{"compound": "Na2Se5", "space_group": "C2/m, #12", "method": "PBEsol", "compression modulus [GPa]": 29}
{"compound": "K4Cd4As2BiSb", "space_group": "I4mm, #107", "system": "in the K4Mg4As2BiSb lattice", "method": "HSE06", "calculated band gap [eV]": 0.63}
{"compound": "Pd6PtCr", "space_group": "P4/mmm, #123", "method": "PBEsol+DMFT", "maximum PM-phase persistent d-shell moment [μB]": 4.069, "largest instantaneous d-shell moment m_inst [μB]": 4.202}
{"compound": "LaAuO2", "space_group": "P2/c", "method": "optPBE-vdW", "average volume per atom [Å3/atom]": 18.7}
{"compound": "ZrLa2MgO6", "space_group": "R-3, #148", "method": "r2SCAN", "direction-averaged hole mass m_h (harmonic mean) [m0]": 1.151, "median optical transition energy [eV]": 8.835}
{"compound": "Ti2CoZn", "space_group": "P4/mmm", "method": "HSE06", "lowest zone-center optical phonon frequency (negative if imaginary) [cm-1]": 85.71}
{"compound": "ordered AlSb0.8As0.2", "space_group": "R-3m, #166", "method": "TM", "average volume per atom [Å3/atom]": 21.6}
{"compound": "Al4CuIr3", "space_group": "I4/mmm, #139", "system": "I4/mmm site ordering, fraction of unlike pairs = 42%", "method": "HSEsol", "calculated band gap [eV]": 0.00}